Computed values

Compound; Case; Functional; Maximum Cl–Co–N valence angle [°]; F-Co-N bond angle (min.) [°]; Maximum F–Co–N valence angle [°]; Angle subtended at Co by two N atoms [°]
gaseous CoFCl(tmeda)⁺; quintet, cation of: chlorofluoro(tetramethylethylenediamine)cobalt; ωB97X-D3(BJ); 111; 102; 104; 88